DFT results

compound  case  theory  remark  shift of the metal/oxide barrier for electrons (positive toward higher effective work function) [eV]
N on O's site in a stack of amorphous Al₂O₃ between Mo(110) electrodes  1.1 angstrom from the electrode's outer atomic plane at interface no. 1, bonding partners 1 Al and 3 Mo, 8.9×10¹³ per square centimetre  HSE06 hybrid DFT  one site in one model; only its sign was checked against measurements  0.00
O site occupied by Cl in a stack of amorphous Al₂O₃ between two TaN(001) contacts with an extra 4.8 O per nm²  2.0 angstrom from the electrode's outer atomic plane at interface no. 1, bonding partners 2 Al and 1 Ta, 8.0×10¹³ per square centimetre  LAK  one site in one model; only its sign was checked against measurements  -0.16
Al on Pt's site in a stack of amorphous HfO2 between Pt(111) electrodes  electrode termination layer at interface 1, bonded to 1 O and 9 Pt atoms, sheet density 9.9×10¹³/cm²  LAK  one site in one model; run without spin; only its sign was checked against measurements  -0.05
V_N defect in the TiN(001)–a-Ta₂O₅–TiN(001) sandwich  electrode termination layer at interface 1, bonded to 1 Ta and 5 Ti atoms, sheet density 8.6×10¹³/cm²  LAK  one site in one model; the oxide holds a little charge at the Fermi level; only its sign was checked against measurements  0.00
Ru vacancy in a stack of amorphous SiO2 between Ru(0001) electrodes with 1.1 more O per nm²  electrode termination layer at interface 1, bonded to 1 O and 9 Ru atoms, sheet density 10.5×10¹³/cm²  DFT (PBEsol)  one site in one model; only its sign was checked against measurements  -0.03
substitutional O at the N site in an amorphous Al₂O₃ stack between TiN(001) electrodes with 5.2 extra O/nm²  in the electrode, 4.3 Å from interface 1, coordinated by 6 Ti, 8.6×10¹³ cm⁻²  DFT (PBEsol)  one site in one model; only its sign was checked against measurements  -0.05
Si on Al's site in a stack of amorphous Al₂O₃ between Ru(0001) electrodes  2.4 angstrom from the electrode's outer atomic plane at interface no. 1, bonding partners 3 O and 2 Ru, 10.5×10¹³ per square centimetre  LAK  one site in one model; only its sign was checked against measurements  -0.27
interstitial O in a stack of monoclinic HfO2(010) between Mo(110) electrodes with 5.6 more O per nm²  in the electrode, 3.3 Å from interface 1, 9.4×10¹³ cm⁻²  DFT (PBEsol)  one site in one model; only its sign was checked against measurements  0.00
Mg_Hf substitutional defect in the TiN(001)/m-HfO₂(010)/TiN(001) heterostructure  3.2 angstrom from the electrode's outer atomic plane at interface no. 1, inside monoclinic HfO₂, bonding partners 7 O, 9.4×10¹³ per square centimetre  HSE06 hybrid DFT  one site in one model; only its sign was checked against measurements  0.44
interstitial O in a stack of amorphous Al2O3 between W(110) electrodes  2.2 Å from the electrode's outer plane at interface 1, 8.8×10¹³ per cm²  DFT (PBEsol)  one site in one model; another form of the defect shifts it differently; includes a wider rearrangement of the stack; only its sign was checked against measurements  0.42
La on Ti's site in a stack of monoclinic ZrO₂(010) between TiN(001) electrodes with 5.5 more O per nm²  electrode termination layer at interface 1, bonded to 5 N and 1 O atoms, sheet density 9.2×10¹³/cm²  HSE06 hybrid DFT  one site in one model; only its sign was checked against measurements  0.04
interstitial H in a stack of orthorhombic Hf0.5Zr0.5O2 between TiN(111) electrodes  1.8 Å from the outermost atomic plane of the electrode at interface 2, 6.3×10¹³ cm⁻²  r2SCAN meta-GGA  one site in one model; the oxide holds a little charge at the Fermi level; only its sign was checked against measurements  0.05
substitutional Si on the Mo site in the Mo(110)/amorphous SiO₂/Mo(110) stack with 1.8 extra O atoms per nm²  electrode termination layer at interface 1, bonded to 6 Mo and 2 O atoms, sheet density 8.9×10¹³/cm²  DFT (PBEsol)  one site in one model; includes another atom's leaving its site; includes a wider rearrangement of the stack; only its sign was checked against measurements  -0.03
Si in place of Hf in a stack of (010) monoclinic HfO₂ between (110) W electrodes  2.8 Å from the electrode's outer plane at interface 1, at a site bonded to 5 O, 9.4×10¹³ per cm²  HSE06 hybrid DFT  one site in one model; includes another atom's leaving its site; only its sign was checked against measurements  -0.03
interstitial H in a Ti₃AlC(001)/m-HfO₂(001)/Ti₃AlC(001) stack  1.8 Å from the outermost atomic plane of the electrode at interface 1, 7.5×10¹³ cm⁻²  DFT (PBEsol)  one site in one model; the oxide holds a little charge at the Fermi level; only its sign was checked against measurements  0.01
V_O defect in a stack of a-Al₂O₃ sandwiched between Pt(111) electrodes  2.2 angstrom from the electrode's outer atomic plane at interface no. 2, bonding partners 2 Al and 1 Pt, 9.9×10¹³ per square centimetre  DFT (PBEsol)  one site in one model; another form of the defect shifts it differently; only its sign was checked against measurements  -0.46
N on O's site in a stack of orthorhombic Hf0.5Zr0.5O2 between W(001) electrodes  1.8 Å from the electrode's outer plane at interface 2, at a site bonded to 1 W + 2 Zr, 7.5×10¹³ per cm²  LAK  one site in one model; only its sign was checked against measurements  -0.05
a Ta vacancy in a stack of amorphous HfO2 between TaN(001) electrodes with 4.8 more O per nm²  in the electrode's outer plane at interface 1, at a site bonded to 5 N + 1 O, 8.0×10¹³ per cm²  DFT (PBEsol)  one site in one model; includes a wider rearrangement of the stack; only its sign was checked against measurements  0.16
W vacancy in a stack of amorphous SiO2 between W(110) electrodes with 1.8 more O per nm²  electrode termination layer at interface 1, bonded to 2 O and 8 W atoms, sheet density 8.8×10¹³/cm²  r2SCAN meta-GGA  one site in one model; only its sign was checked against measurements  0.07
oxygen vacancy in a stack of (001)-oriented monoclinic HfO₂ between two TaC(001) electrodes  2.1 angstrom from the electrode's outer atomic plane at interface no. 1, bonding partners 2 Hf and 1 Ta, 7.5×10¹³ per square centimetre  LAK  one site in one model; includes another atom's leaving its site; only its sign was checked against measurements  -0.01
H on O's site in a stack of amorphous HfO₂ between Ru(0001) electrodes  1.0 angstrom from the electrode's outer atomic plane at interface no. 1, bonding partners 3 Hf and 1 Ru, 10.5×10¹³ per square centimetre  r2SCAN meta-GGA  one site in one model; the defect moves or rebonds away from this site; only its sign was checked against measurements  -0.19